DFT results

With r2SCAN meta-GGA, we obtain for AuCrO2 [No. 166] (on the lattice of AuNiO2) (remark: without LO-TO splitting) a top zone-centre optical mode of 699 cm^-1.